First-principles data

Task: estimate the r2SCAN+rVV10 result for the etch step (*N)SiF3 + HF(g) + HF(g) → *NH + HF(g) + SiF4(g) (HF breaking the last Si-N back bond, with a second HF as the proton's relay; once the site has reacted with 2 HF) on amorphous Si3N4 surface terminated with 4.3 NH2 and 4.3 NH per nm² (Si site with initial Si-F bond lengths of 1.57, 1.58 and 1.59 Å and Si-N of 1.68 Å, cleavage of the 1.68 Å bond, 1.16 nm² surface cell) (remark: its edge-sharing tetrahedra may be unusually reactive; one patch of a glass that a learned potential made; one site of one small amorphous model; the reference surface relaxed to a lower form; the surface is metastable, as it has a lower form).
Answer: length of the new N-H bond in the product 1.02 Å